First-principles data

hydroxylated α-cristobalite SiO2(101) (single silanols, 4.9 OH/nm²), band of the antisymmetric Si-O stretch of O bonded to two Si (one mode per cell) at the reacting site before the step O-SiMe3* + BCl3 → O-BCl2* + SiMe3Cl (earlier: SiMe3(NMe2) binds at O-H and loses NMe2 as HNMe2), slab model with a cell area of 1.6 nm²; PBEsol (remark: such values missed their lab check in r2SCAN+rVV10); harmonic frequency: 1056 cm^-1